Simulation summary

r2SCAN+rVV10 predicts that Nb4Mo3Ni2 (space group P-3m1, No. 164) has a calculated electronic band gap of 0.00 eV.
MS0 gives lithium iron(III) oxide (space group I41/amd, No. 141) (uudd state) a calculated electronic band gap of 0.00 eV.
DFT-HSE06 gives Sn4Pb (space group P-3m1, No. 164) (at the lattice parameters of In4Pb) a calculated electronic band gap of 0.00 eV.
rVV10 predicts that Hf2TaS5Te (space group P3m1, No. 156) (+1.6% (0001) biaxial strain, out-of-plane dimension fixed) has a calculated electronic band gap of 0.00 eV.